With PBEsol, we obtain for the (010) surface of N$_6$YZr$_5$ (#12) (film 14.6 angstroms in thickness) an E$_{vac}$ − E$_F$ of 2.80 eV.

Calculations on the (100) surface of AgAuZr$_2$ (#139) (film 4.2 angstroms in thickness) with HISS yield an E$_{vac}$ − E$_F$ of 3.62 eV.

Calculations on the (110) surface of FeMgSc$_2$ (#123) (film 6.6 angstroms in thickness) with PBEsol yield an E$_{vac}$ − E$_F$ of 3.71 eV.

Calculations on the (10$\bar{1}$0) surface of MoN$_2$Ta (#164) (film 12.4 angstroms in thickness) with mBEEF yield an E$_{vac}$ − E$_F$ of 4.17 eV.

Calculations on the (100) surface of Ag$_2$Cu$_7$ (#12) (film 10.4 angstroms in thickness) with r2SCAN yield an E$_{vac}$ − E$_F$ of 4.44 eV.

Calculations on the (100) surface of Au$_2$BaGaMg (#119) (film 6.6 angstroms in thickness) with HSE06 yield an E$_{vac}$ − E$_F$ of 3.14 eV.

Calculations on a neutral Hf vacancy defect (Vac$_\text{Hf}$) (next to 3 Se and 3 Te) in a sheet of Hf$_2$Se$_4$Te$_2$Ti (supercell size: 27 atoms) with PBEsol (remark: doubtful) yield an E$_{vac}$ − E$_F$ of 5.30 eV.

With AM05, we obtain for the (101) surface of TiPtAu (P4/nmm) (9.3 Å film) an E$_{vac}$ − E$_F$ of 4.66 eV.

Calculations on a (110) thin film of Ca$_3$Ga$_4$Si$_2$ (~8 Å thick, indexed on the ordered crystal's axes, outermost Ca replaced by Li) with PBEsol yield an E$_{vac}$ − E$_F$ of 3.97 eV.

With r²SCAN+SOC, we obtain for the (100) surface of SrCa2Zn2 (I4/mmm) (9.8 Å film) an E$_{vac}$ − E$_F$ of 2.73 eV.

With r2SCAN, we obtain for the (110) surface of IrLa$_2$Pd (#123) (film 10.1 angstroms in thickness) an E$_{vac}$ − E$_F$ of 2.61 eV.

Calculations on the (100) surface of MgNi2Si2 (I4/mmm) (7.6 Å film) with HSE12s yield an E$_{vac}$ − E$_F$ of 4.63 eV.

With PBEsol, we obtain for a (100) thin film of AuFe$_2$Rh (approximately 8 Å in thickness, {110}-oriented in the parent tetragonal frame, silver in place of the outermost gold) an E$_{vac}$ − E$_F$ of 4.61 eV.

With WC, we obtain for the (10-10) surface of Ti3Co2Cu3 (P-62m) (11.2 Å film) an E$_{vac}$ − E$_F$ of 3.60 eV.

With PBEsol, we obtain for the (110) surface of Ag$_2$Mg$_3$Rh (#123) (film 11.2 angstroms in thickness) an E$_{vac}$ − E$_F$ of 4.07 eV.

With PBEsol, we obtain for a two-dimensional structure of MgO$_8$Pt$_3$ (#166) (thickness 1 layer) an E$_{vac}$ − E$_F$ of 7.50 eV.